[scalar-relativistic CCSD(T)] gallium–rhenium neutral-atom pair in isolation, lowest-energy spin-unrestricted solution found (remark: unlike r2SCAN's): number of excess majority-spin electrons at a distance of 1.2 Å = 0.00
[r²SCAN on HSE06 geometries] β-trisilicon tetranitride, Mg–H defect pair (Mg_Si–H_i), charge 0, spin 1/2, about Cs symmetry, nucleus: N with 3 Si at 1.74 to 1.77 Å, 2.83 Å from the atom with the most spin, mean of 2 alike: quadrupolar coupling constant CQ for nitrogen-14 = -1.37 MHz, spin density integrated over the atom's Voronoi cell = 0.099 electrons
[scalar-relativistic MP2] manganese–platinum neutral-atom pair in isolation, zero of energy at infinitely separated atoms, lowest electronic state obtained (remark: not checked against measurements): interatomic potential energy U(r) at r = 0.3 Å = 10702.8 eV, interatomic potential energy U(r) at r = 0.35 Å = 7102.0 eV, interatomic potential energy U(r) at r = 0.9 Å = 243.5 eV
[ωB97M-V//PBE0-D3(BJ)] the gas-phase reaction Ni(EtCp)2 + H2 → Ni(EtCp)H + EtCpH (remark: not checked against measurements; oxidative addition wasn't searched): apparent enthalpy barrier of the single step at 298 K, relative to infinitely separated reactants = 155.0 kJ/mol, ΔG^‡ at 298 K, 1 bar for one step, referenced to isolated reactants = 189 kJ/mol, ΔG^‡ at 500 K, 1 bar for one step, referenced to isolated reactants = 214 kJ/mol, ΔG^‡ at 700 K, 1 bar for one step, referenced to isolated reactants = 239 kJ/mol
[r2SCAN] indium zinc oxide (amorphous, 5 In per 1 Zn), In atom (bonded to 5 O; to 6 O without the defect; 2.71 Å from the defect) at an O vacancy holding two H (charge +2; as one H on metal and a hydroxyl; the missing O was bonded to 4 In and 1 Zn; nearest metals Zn at 2.0 Å, In at 2.3 Å, In at 2.6 Å, In at 2.7 Å and In at 2.8 Å) (remark: such values missed their lab check, which had only other elements; a learned potential made the glass; the sign means little, as η is near 1): ¹¹⁵In C_Q = -145 MHz, asymmetry parameter of the nuclear quadrupole interaction = 0.97
[LAK on r²SCAN geometries] amorphous indium gallium zinc oxide with an atomic ratio of In:Ga:Zn = 1:3:2, H atom (neighbours In at 2.25 Å (which has 4 O); nearest O at 2.32 and 2.63 Å) with the most spin in its sphere at interstitial H (charge 0; as H on metal; nearest metals In at 2.2 Å, Ga at 2.7 Å, Ga at 2.9 Å, Zn at 3.0 Å and Zn at 3.0 Å) (remark: a learned potential made the glass; this form is never the stable one in HSE06): local s spin magnetization inside the PAW sphere = 0.324 electrons
[transition-state theory on r²SCAN+rVV10] amorphous Al2O3 with 7.2 OH per nm², carrying the product of Mo(C6H6)2 → Mo(C6H6)* + C6H6, H2 adsorbed, 1.11 nm² cell (remark: not checked against measurements; one patch of a glass that a learned potential made; the precursor's own reaction is doubtful; the slab has a lower form): activation energy for molecular desorption from the Arrhenius equation at 250 °C = 0.30 eV, log10(ν_des / s⁻¹) for desorption of the intact molecule at 250 °C = 15.5, log10 of the molecular desorption rate constant in s⁻¹ at 150 °C = 11.9, log10 of the molecular desorption rate constant in s⁻¹ at 250 °C = 12.6, log10 of the molecular desorption rate constant in s⁻¹ at 350 °C = 13.1
[scalar-relativistic r²SCAN] argon–nickel neutral-atom pair in isolation, energetically lowest electronic state obtained: splitting between the two lowest-energy electron configurations found (R = 0.25 Å) = 0.79 eV, splitting between the two lowest-energy electron configurations found (R = 0.45 Å) = 0.80 eV, splitting between the two lowest-energy electron configurations found (R = 0.5 Å) = 0.18 eV, splitting between the two lowest-energy electron configurations found (R = 1.8 Å) = 0.29 eV, splitting between the two lowest-energy electron configurations found (R = 2 Å) = 0.08 eV, splitting between the two lowest-energy electron configurations found (R = 2.2 Å) = 0.18 eV
[HSE06 on r²SCAN+rVV10 geometries] Hf0.5Zr0.5O2 in the polar orthorhombic Pca2_1 phase, (001)-oriented film at +1% epitaxial strain, biaxial, one Hf16Zr16O64 special quasirandom structure, uniform switching through the Pbcm phase, oxygen ions passing through the cation planes (remark: not checked against measurements): switching barrier Eb = 188.2 meV per formula unit
[LAK + Landauer transport] Σ83 (735)[11-2] symmetric tilt grain boundary in bcc W (remark: the same calculation in r2SCAN missed its lab check): areal resistance = 1.59 fΩ m², electron reflection coefficient R (mean) = 53.6 %, G/A (Landauer) = 0.3367 ×10¹⁵ S/m²
[r²SCAN ΔSCF on r²SCAN+rVV10 geometries] pristine iridium (111) substrate, C atom (bonded to O and 2 C, and to Ir of the surface; C-O 1.40 Å, C-C 1.49 to 1.51 Å, C-surface Ir 2.18 Å) of intact adsorbed acetylacetone (enol), adsorbed at a surface density of 0.98 × 10¹⁴ per cm² (remark: its lab check passed, but had no case like this): EB(C 1s) (EF = 0, calibrated to one experimental line) = 285.11 eV
[HSE06-D3(BJ)//r²SCAN+rVV10 with a ωB97M-V cluster correction] Si(111) with one H on each top Si atom, etch step (*Si)SiBr3 + Br(g) → *Si• + SiBr4(g) (Br• breaking the last Si-Si back bond), A = 1.15 nm² per surface cell (remark: not checked against measurements; its electronic state is in doubt): product desorption energy = 0.54 eV
[LC-ωPBE-D3(BJ)/SMD//B3LYP-D4] aqueous cleavage of the Si-Si bond of Si(NH2)3-SiH3 (a cluster model of silicon-rich nitride) by HF, 3 additional explicit H₂O, etchant at 1 mol L⁻¹, associative reaction path (remark: this method missed its lab check; probably overstates the barrier, as another protonated group would leave first): Gibbs free energy of activation ΔG‡ at 25 °C for the greatest climb from the reactants or any previously reached minimum (whether or not on the path) = 61.4 kJ/mol, common logarithm of the transition-state theory (TST) rate per bond per second in 1 molar etchant at 25 °C = 2.0
[r2SCAN] 4H-SiC (P63mc) with As on 1.56% of the C sites (7.6×10²⁰ cm⁻³), periodic array of neutral dopants, site beside 4 Si (hexagonal), at the undoped r2SCAN lattice, site symmetry 3m, no spin-orbit coupling (remark: not checked against measurements; another form is close in energy, and other methods may prefer it): Fermi level relative to the conduction band minimum in the rigid-band model of the undoped host with the same number of electrons = 0.290 eV, DOS at the Fermi level in the rigid-band approximation (undoped host, same electron density) = 5.7e+21 per eV per cm³
[HSE06] O vacancy with added F near the interface of SiO2 on the polar faces of 4H-SiC, 0.9 Å deep in amorphous SiO2 measured from interface 1, SiO2 on the (0001) Si face of 4H-SiC (remark: one site in one model): total spin magnetic moment (q = +1) = 0.00 μ_B, closest-neighbor bond length of the F atom, to Si, charge state +1 = 1.694 Å, atomic charge of F in the intrinsic atomic orbital basis, charge state +1 = -0.45 e
[DLPNO-CCSD(T)/CBS//B3LYP-D4 plus ωB97M-V/SMD solvation] aqueous cleavage of the B-O bond of [B(OH)2(OOH)-OH]⁻ by H2O2 (keeping its O-O bond), microsolvated by 3 additional H2O, c(etchant) = 1 mol/L, dissociative path (remark: this method missed its lab check): maximum Gibbs energy rise from the reactants or any minimum to a later transition state at 25 °C = 70.7 kJ/mol, common logarithm of the transition-state theory (TST) rate per bond per second in 1 molar etchant at 25 °C = 0.4
[ωB97M-V/SMD//B3LYP-D4] combined attack of H3PO4 and H3O⁺ on a Si(OSiH3)F2-OSiH3 cluster representing SiO2 with Si–O bond rupture in aqueous medium, 3 more waters included explicitly, 1 mol dm⁻³ etchant with its components already associated, proceeds associatively (remark: this method missed its lab check): ΔG‡ component at 25 °C from the electronic energy in vacuum = -23.8 kJ/mol, continuum solvation contribution to ΔG‡ at 25 °C = 18.9 kJ/mol, ΔZPVE term in ΔG‡ (25 °C) = 6.2 kJ/mol, thermal enthalpy component of the free energy barrier at 25 °C = -1.7 kJ/mol, entropic contribution (−TΔS‡) to the Gibbs free energy of activation at 25 °C = 62.2 kJ/mol
[rev-vdW-DF2] SiClF2 adsorbed on Si-terminated CoSi2(111): d_min(Si–Co), adsorbate Si to surface Co = 2.29 Å, nearest-neighbour distance from adsorbate Si to surface Si = 2.90 Å, F-Si bond length of the adsorbed species = 1.62 Å, Si-Cl bond length of the adsorbed species = 2.09 Å
[PBE0-D3(BJ)//ωB97X-D3(BJ)] the gas-phase dissociation GaH(NH3) → Ga(NH3) + H (remark: not checked against measurements): ΔE_diss(0 K) = 2.71 eV
[r²SCAN+rVV10//rev-vdW-DF2] acac* + H2O* → Hacac* + OH* on Ru(0001), Hacac: acetylacetone (enol), acac: acetylacetonate (remark: the same calculation in rev-vdW-DF2 missed its lab check): activation energy relative to the separately adsorbed reactants = 0.17 eV
[r2SCAN] low-density amorphous InGaZnO4 (4.75 g/cm³), In atom (neighbours O at 2.08, 2.11, 2.27 and 2.39 Å; nearest metal Ga at 3.07 Å; 2.01 Å from the defect) with the most spin in its sphere at an O vacancy (charge +1; the missing O was bonded to 3 In and 1 Ga; nearest metals In at 2.0 Å, In at 2.3 Å, In at 2.5 Å, Ga at 2.7 Å and Zn at 3.5 Å) (remark: not checked against measurements; a learned potential made the glass; this method's Ga and In couplings were 30 to 70% too small in two measured radicals; the isotropic part lacks core polarization; this form is never the stable one in HSE06): ¹¹⁵In Fermi contact hyperfine coupling = 3719 MHz, smallest-magnitude eigenvalue of the In-115 hyperfine matrix = 3644 MHz, principal ¹¹⁵In hyperfine coupling constant of intermediate magnitude = 3649 MHz, strongest principal hyperfine coupling to the indium-115 nucleus = 3865 MHz
[r2SCAN] monoclinic hafnium(IV) oxide, C–C defect pair (C_O–C_O), charge -2, at a 4-fold site of O and a 3-fold site of O, C1 symmetry, atom: one of the defect's two C, with 1 C and 4 Hf as neighbours: largest eigenvalue of the on-site force-constant matrix (all other atoms held fixed) = 25.9 eV/Å², self-force constant along the middle principal axis with the rest of the lattice frozen = 24.8 eV/Å², minimum principal value of the onsite force-constant tensor Φii (all other atoms clamped) = 13.7 eV/Å²
[ωB97M-V/SMD//B3LYP-D4 with 12 explicit outer waters] aqueous [Pb(C3H4N2)(OH)(H2O)2]⁺, seesaw, singlet, ligand bound by 1 ring N, protonated at ring N; ligand, in any protonation state: pyrazole: net intrinsic atomic orbital charge of the outer-sphere water molecules = 0.11 e
[optB86b-vdW on r²SCAN geometries] Mo [Im-3m], dissolved Nb (remark: the same calculation in r2SCAN missed its lab check on differences between solutes): equilibrium activation enthalpy of vacancy-assisted diffusion, with its most stable site as the zero of energy = 4.12 eV
[RPBE] interstitial O at the metastable form of the coincidence interface of Si-terminated NiSi2(111) with O-terminated α-quartz SiO2(0001), interfacial solute density of one atom per 0.88 nm², 7:4 surface cells in coincidence at 19.1°, SiO2 side strained by 2.4% and 2.4% (remark: the same calculation in r2SCAN missed its lab check; an idealized interface, with no sites tried inside the SiO2; the partner has distorted; the clean interface may be only metastable; the conductor would break within itself first; the fracture surfaces are metastable; the bare oxygen-rich face may have a lower form): solute-induced change in the work of separation per solute atom in the Rice-Wang model, solute on the NiSi2 side after fracture (negative = embrittling) = 0.16 eV
[optB88-vdW//rev-vdW-DF2] Mo/N-terminated β-Mo2N(001) with adsorbed MoO(OH)Br2 (remark: the same calculation in rev-vdW-DF2 missed its lab check): formation energy relative to Mo(s), HBr(g), H2O(g) and H2(g) = -6.15 eV
[rev-vdW-DF2] WOI(ads) → WI(ads) + O(ads) on Si-terminated tetragonal WSi2(112) (remark: this method missed its lab check; the saddle has no imaginary mode on a rigid slab; the barrier may be too low, as DFT didn't follow the whole path): activation energy (Ea) relative to the adsorbed reactant state = 1.15 eV
[r²SCAN-D4/SMD//B3LYP-D4 with 12 explicit outer waters] reaction of [Mn(H2O)6]²⁺ with C2H4NO2⁻ in water to give [Mn(C2H4NO2)(H2O)4]⁺ and 2 H2O, ligand, in any protonation state: glycinate (remark: the same calculation in ωB97M-V/SMD missed its lab check; the method's mean absolute error on like measurements is 1.9 log units): log10 of the association constant at 25 °C = 4.9
[r²SCAN with a full core hole] amorphous indium gallium zinc oxide with an atomic ratio of In:Ga:Zn = 1:1:4, O atom (neighbours Zn at 1.93 Å (which has 4 O), Zn at 1.95 Å (4 O), Zn at 1.99 Å (4 O), Zn at 2.03 Å (3 O); 2.96 Å from the defect) at an O vacancy (charge 0; the missing O was bonded to 1 In, 1 Ga and 1 Zn; nearest metals In at 1.1 Å, Zn at 1.8 Å, Ga at 2.9 Å, Zn at 3.1 Å and Zn at 3.3 Å), 1 eV broadening, energies calibrated against the measured ZnO peak (remark: such values missed their lab check; a learned potential made the glass): rising-edge energy at 0.25 Mb in the O K-edge absorption spectrum = 531.94 eV, center of mass of the O K-edge XAS spectrum between 528 and 548 eV = 538.55 eV, O K-edge XANES peak energy (peak 1 of 2) = 535.6 eV, O K-edge NEXAFS peak energy (2nd peak out of 2) = 546.2 eV
[r2SCAN] Σ7 (111) twist grain boundary in diamond-cubic C (remark: not checked against measurements): W_sep (to plain, relaxed crystal faces) = 6.55 J/m², single-crystal cleavage work parallel to the boundary planes = 9.87 J/m²
[harmonic transition-state theory on r²SCAN+rVV10//rev-vdW-DF2] the reaction CHOH* → CH* + OH* on Si-terminated Mo5Si3(110) (remark: the same calculation in rev-vdW-DF2 missed its lab check on barriers): log10 k_fwd (s⁻¹) at 200 °C = 12.9, log10 k_fwd (s⁻¹) at 300 °C = 12.9, log10 k_fwd (s⁻¹) at 400 °C = 12.9, log10 of the site-normalized backward rate constant in s⁻¹ at unit coverages, 300 °C = -1.6
[r²SCAN-D4/SMD//B3LYP-D4] solution-phase oxidation by HO2⁻ of the Si–Ge linkage in SiH2F–GeH3 (a cluster mimicking SiGe, with water as solvent), with 3 extra water molecules treated explicitly, 1 mol L⁻¹ etchant, oxidation via a multistep mechanism (remark: this method missed its lab check; another path, with a much lower barrier, may be taken instead; ωB97M-V's barriers for Ge and SiGe are far above those from measured etch rates): maximum Gibbs energy rise from the reactants or any minimum to a later transition state at 25 °C = 23.0 kJ/mol, common logarithm of the transition-state theory (TST) rate per bond per second in 1 molar etchant at 25 °C = 8.8